First-principles data

Crystal & Symmetry & Case & Functional & Remark & Result \\
\hline
cubic ZrRuFePb & #216 & - & r²SCAN & - & mass density 11.42 g/cm³; average nearest-neighbor distance 2.780 Å; cell parameter a 6.421 Å; mean distance between the lead site and the 8 closest atoms 2.780 Å \\
In3B5P6As2 & R3m & - & GGA-PBEsol & - & mass density 4.797 g/cm³; average nearest-neighbor distance 2.201 Å; cell parameter a 3.204 Å; lattice parameter c 85.74 Å; mean distance between the boron site and the 4 closest atoms 1.975 Å \\
tetragonal BaSb7O9 & #123 & - & r²SCAN & - & mass density 6.829 g/cm³; average nearest-neighbor distance 2.267 Å; cell parameter a 4.565 Å; lattice parameter c 13.23 Å; avg. 1NN shell distance (Sb site) 2.283 Å \\
FeAu9Zn2 & P4/mmm & - & GGA-PBEsol & - & mass density 16.58 g/cm³; average nearest-neighbor distance 2.840 Å; cell parameter a 4.021 Å; lattice parameter c 12.14 Å; mean distance between the gold site and the 12 closest atoms 2.849 Å \\
orthorhombic SrGeSe2 & #26 & - & r²SCAN & - & mass density 5.002 g/cm³; average nearest-neighbor distance 2.647 Å; cell parameter a 4.224 Å; lattice constant b 4.321 Å; lattice parameter c 11.57 Å; mean distance between the germanium site and the 6 closest atoms 3.018 Å \\
TiMo2VTe8 & Pmm2 & - & r²SCAN+rVV10 & - & mass density 6.956 g/cm³; average nearest-neighbor distance 2.725 Å; cell parameter a 3.596 Å; lattice constant b 13.77 Å; lattice parameter c 6.324 Å; mean distance between the vanadium site and the 6 closest atoms 2.714 Å \\
tetragonal VAu5As & #123 & - & GGA-PBEsol & not the ground state & mass density 14.71 g/cm³; average nearest-neighbor distance 2.755 Å; cell parameter a 4.080 Å; lattice parameter c 7.536 Å; avg. 1NN shell distance (Au site) 2.890 Å \\
trigonal Co2PtAl3 & #156 & - & GGA-PBEsol & - & mass density 7.965 g/cm³; average nearest-neighbor distance 2.531 Å; cell parameter a 2.754 Å; lattice parameter c 12.50 Å; mean distance between the platinum site and the 12 closest atoms 2.691 Å \\
Ga5Sb2AsTe3 & Pmm2 & - & r²SCAN & - & mass density 5.412 g/cm³; average nearest-neighbor distance 2.561 Å; cell parameter a 4.215 Å; lattice constant b 12.73 Å; lattice parameter c 6.004 Å; avg. 1NN shell distance (Te site) 2.647 Å \\
CuBi2O6 & C2 & - & r²SCAN & - & mass density 8.263 g/cm³; average nearest-neighbor distance 1.983 Å; cell parameter a 10.95 Å; lattice constant b 4.014 Å; lattice parameter c 5.707 Å; conventional-cell β 112.3 ° \\
orthorhombic Hf3W & #71 & - & r²SCAN & - & mass density 14.59 g/cm³; average nearest-neighbor distance 2.810 Å; cell parameter a 3.414 Å; lattice constant b 4.839 Å; lattice parameter c 9.909 Å; mean distance between the hafnium site and the 14 closest atoms 3.201 Å \\
cubic GeHfO3 & #221 & - & HSE & - & mass density 7.434 g/cm³; average nearest-neighbor distance 2.197 Å; cell parameter a 4.058 Å; mean distance between the hafnium site and the 6 closest atoms 2.029 Å \\
orthorhombic Ni2Ru2Al5Si3 & #42 & - & r²SCAN & - & mass density 5.034 g/cm³; average nearest-neighbor distance 2.384 Å; cell parameter a 7.449 Å; lattice constant b 8.032 Å; lattice parameter c 11.88 Å; mean distance between the ruthenium site and the 8 closest atoms 2.502 Å \\
monoclinic Hg4S3Te & #6 & - & GGA-PBEsol & - & mass density 7.751 g/cm³; cell parameter a 6.983 Å; lattice constant b 4.262 Å; conventional-cell β 90.17 °; mean distance between the mercury site and the 4 closest atoms 2.618 Å \\
Ba2Sr2SnS5 & P1 & P1 order with 56% unlike pairs & GGA-PBEsol & - & mass density 4.260 g/cm³; average nearest-neighbor distance 2.903 Å; cell parameter a 7.451 Å; lattice constant b 7.455 Å; lattice parameter c 11.44 Å \\
orthorhombic MgNiPI & #25 & - & r²SCAN & - & mass density 4.120 g/cm³; average nearest-neighbor distance 2.367 Å; cell parameter a 3.757 Å; lattice constant b 4.275 Å; lattice parameter c 6.045 Å; mean distance between the nickel site and the 2 closest atoms 2.171 Å \\